Si(100)-(2×1):H with H–Si–Si–H dimers, O atom (in C2H4O2; bonded to C, and to Si of the surface) of reacted acetic acid (inserted into a surface Si-Si bond), 0.85 nm⁻² coverage by HSE06 ΔSCF on r2SCAN+rVV10 geometries (remark: not checked against measurements; other products may be lower) -> ΔBE(O 1s) vs. O bonded to C in AcOH(g) -1.85 eV
low-density amorphous InGaZnO4 (5.53 g/cm³), O atom (neighbours Zn at 1.98 Å (which has 5 O), Zn at 1.99 Å (4 O), Zn at 2.04 Å (4 O), In at 2.05 Å (5 O)), pristine structure from quench run 8 by r2SCAN ΔSCF (remark: not checked against measurements; a learned potential made the glass) -> O 1s core-level shift (CLS) from the mean O binding energy in the pristine film -0.02 eV
α-cristobalite SiO2 (101) with silanol number αOH = 4.9 nm⁻² (single silanols), O atom (in C6H19AlHfN3O2; bonded to H and Al; accepting an H bond from O) of the adsorbed product of the step Al-O-H* + Hf(NMe2)4 → Al-O-Hf(NMe2)3* + HNMe2 (earlier: AlMe3 monomer binds at O-H and loses Me as CH4, then H2O replaces the grafted group's Me with OH, releasing CH4 (twice)), 0.61 nm⁻² coverage by PBEsol ΔSCF on r2SCAN+rVV10 geometries (remark: not checked against measurements; the product may have lower forms) -> ΔEB(O 1s) relative to O bound to 2 H in H2O(g) -1.95 eV
clean Ru(0001), O atom (in O3Ru; bonded to Ru) of the adsorbed product of the step RuO4 → RuO3* + O*, 0.99 nm⁻² coverage by RPBE ΔSCF on r2SCAN+rVV10 geometries (remark: not checked against measurements; the product may have lower forms) -> O 1s XPS chemical shift referenced to O bonded to Ru in the free RuO4 molecule after addition of the adsorbate-free surface's work function -4.76 eV
GaAs(110)–HfO2 interface structure, O atom (bonded to 3 Hf at 2.03 to 2.15 Å; 4.9 Å into the amorphous HfO2 from the interface) in a stack by HSE06 ΔSCF (remark: atoms' shifts narrowly missed their lab check; one small model of the interface) -> EB − ⟨EB⟩ for O 1s (average taken inside the amorphous HfO2) -0.35 eV
amorphous multicomponent oxide with In, Ga and Zn cations in a mole ratio of 3:1:1, O atom (neighbours Zn at 1.89 Å (which has 3 O), Zn at 1.97 Å (4 O), Zn at 2.04 Å (4 O), Zn at 2.12 Å (4 O); 3.14 Å from the defect) at an O vacancy (charge +2; the missing O was bonded to 1 In and 3 Zn; nearest metals Zn at 2.2 Å, Zn at 2.6 Å, In at 2.7 Å, Zn at 2.7 Å and Zn at 3.3 Å) by LAK ΔSCF on r2SCAN geometries (remark: not checked against measurements; a learned potential made the glass; without the cell's charged background, about 0.2 eV higher per unit of positive charge) -> O 1s core-level shift (CLS) from the mean O binding energy in the pristine film 0.76 eV
amorphous Al2O3 on amorphous InGaZnO4, O atom (bonded to 1 Ga at 1.91 Å, 2 Zn at 2.02 to 2.27 Å and 1 In at 2.25 Å; 2.4 Å from the defect's centre; 5.1 Å into the amorphous InGaZnO4 from the interface) at an O vacancy (charge 0; 6.4 Å into the amorphous InGaZnO4 from the interface) in a stack by HSE06 ΔSCF (remark: atoms' shifts narrowly missed their lab check; one small model of the interface) -> change in the same atom's O 1s binding energy on introducing the defect 0.67 eV
ordered Hf0.5Zr0.5O2 [Pc], complex of an oxygen interstitial and interstitial hydrogen (O_i–H_i), polar orthorhombic phase, Hf and Zr in alternate (001) planes, charge -1, on the O site with 2 Hf at 2.04 to 2.14 Å and 1 Zr at 2.17 Å, atom: O with 2 Hf at 2.05 to 2.07 Å, 1 Zr at 2.18 Å and 5 O at 2.35 to 2.65 Å, part of the defect by r2SCAN ΔSCF (remark: such values missed their lab check) -> O 1s core-level binding energy shift relative to the average over O sites in the perfect crystal -0.92 eV, O 1s initial-state CLS vs. site-averaged O in the defect-free host -0.91 eV, final-state contribution to the O 1s core-level shift relative to the average over O sites in the perfect crystal -0.01 eV